{"compound": "MgHf2Pd9", "space_group": "P4/mmm", "method": "rev-vdW-DF2", "near-Fermi-level density of states (DOS, window half-width ≈ 0.4 eV) [states/eV per atom]": 0.536}
{"compound": "SrAg3Ga2", "space_group": "P6/mmm", "system": "Pb substituting for Ga, 1 in 12", "method": "r²SCAN+SOC", "near-Fermi-level density of states (DOS, window half-width ≈ 0.4 eV) [states/eV per atom]": 0.430}